Formula	Symmetry	Case	Functional	Remark	Result
monoclinic ZrO2	P21/c	N on O's site next to Nb on Zr's site, charge 0, on the O site with 4 Zr at 2.15 to 2.27 Å, atom: Nb with 1 N at 1.95 Å and 6 O at 1.97 to 2.26 Å, part of the defect	HSE06 ΔSCF on r²SCAN geometries	such values missed their lab check, which had only other elements	Nb 3d core-level shift with respect to Nb_Zr in the +1 charge state -1.00 eV
monoclinic HfO2	P21/c	Nb on Hf's site next to a vacancy of O, charge +1, on the O site with 4 Hf at 2.14 to 2.25 Å, atom: Nb with 6 O at 1.93 to 2.25 Å, part of the defect	HSE06 ΔSCF on r²SCAN geometries	such values missed their lab check, which had only other elements	Nb 3d core-level shift with respect to Nb_Hf in the +1 charge state -1.87 eV